DFT results

[rSCAN] fluorite MgF₂, uniaxial strain ε = -1% along [110]: energy relative to the unstrained structure = 0.178 meV atom⁻¹, uniaxial tensile stress (negative in compression) = -0.517 GPa
[r2SCAN] Al2In2BiAs2Sb (Pmm2), -3% uniaxial strain along [010]: energy relative to the unstrained structure = 6.439 meV atom⁻¹, uniaxial tensile stress (negative in compression) = -2.379 GPa
[PET-MAD-S 1.6 (machine-learned potential)] HfZrO₃Te, sheet, uniaxial strain εxx = +1%, x ∥ shortest lattice vector: energy relative to the unstrained structure = 0.695 meV atom⁻¹, uniaxial stress (tension positive) = 1.099 N/m
[PBEsol] 3C-SiC, uniaxial strain ε = +3% along [110]: energy relative to the unstrained structure = 12.31 meV atom⁻¹, uniaxial tensile stress (negative in compression) = 12.66 GPa
[MACE-MPA-0 (machine-learned potential)] In2GaAlO6 (Cm), +2.4% uniaxial strain along [100]: energy relative to the unstrained structure = 1.927 meV atom⁻¹, uniaxial tensile stress (negative in compression) = 2.067 GPa
[MACE-MPA-0 (machine-learned potential)] InGaO₃ (R-3), +1.6% equibiaxial strain in (0001): energy relative to the unstrained structure = 6.223 meV atom⁻¹, average of the two in-plane principal stresses (tension taken as positive) = 5.304 GPa
[SevenNet-l3i5 (machine-learned potential)] Sn3N4 (P31c), +1.2% uniaxial strain along [1-100]: energy relative to the unstrained structure = 0.911 meV atom⁻¹, uniaxial tensile stress (negative in compression) = 1.403 GPa
[MACE-MPA-0 (machine-learned potential)] HfTi₂Nb₂N₅ (R3m), +2% [0001] uniaxial strain, lateral dimensions fixed: energy relative to the unstrained structure = 4.800 meV atom⁻¹, uniaxial tensile stress (negative in compression) = 7.197 GPa
[PBEsol] Sc₂AlGaN₄ (P3m1), uniaxial strain ε = -3.6% along [1-100]: energy relative to the unstrained structure = 9.009 meV atom⁻¹, uniaxial tensile stress (negative in compression) = -6.254 GPa
[PET-MAD-S 1.6 (machine-learned potential)] rhombohedral Sb, +1.5% [11-20] uniaxial strain, lateral dimensions fixed: energy relative to the unstrained structure = 1.784 meV atom⁻¹, uniaxial tensile stress (negative in compression) = 1.202 GPa
[Stillinger-Weber (force field)] ordered CdSe₀.₇₅S₀.₂₅ (P-43m), +1% equibiaxial strain in (001): energy relative to the unstrained structure = 1.638 meV atom⁻¹, average of the two in-plane principal stresses (tension taken as positive) = 0.956 GPa
[PBEsol] cubic perovskite KNbO₃, sheared by +1.5% between the [001] and [110] axes: energy relative to the unstrained structure = 0.846 meV atom⁻¹, shear stress = 1.418 GPa
[LDA] Sc₂InGaO₆ (P-3m1), +2% equibiaxial strain in (0001): energy relative to the unstrained structure = 11.66 meV atom⁻¹, average of the two in-plane principal stresses (tension taken as positive) = 7.802 GPa
[PBE] Hf5Al2C3 (R-3m), -3.6% uniaxial strain along [11-20], other dimensions held: energy relative to the unstrained structure = 22.37 meV atom⁻¹, uniaxial tensile stress (negative in compression) = -12.86 GPa
[LDA] WMoO6 (Pmm2), +1.5% uniaxial strain along [001]: energy relative to the unstrained structure = 2.015 meV atom⁻¹, uniaxial tensile stress (negative in compression) = 2.925 GPa
[PET-OMAD-S (machine-learned potential)] Ti3Pt3Ge2Si (I-4m2), +3% biaxial strain in the (001) plane: energy relative to the unstrained structure = 18.00 meV atom⁻¹, average of the two in-plane principal stresses (tension taken as positive) = 5.739 GPa